We ran RPBE//rev-vdW-DF2 on the reaction Ru(dmbd)* + O* → Ru* + CH3C(CH2)C(CH2)(CH3)O* on Ru(0001) (dmbd: 2,3-dimethylbutadiene) (remark: the saddle is only one stage's, and another may be higher; DFT didn't follow the whole path) and found that its energy barrier measured from the isolated adsorbed reactants is 3.24 eV.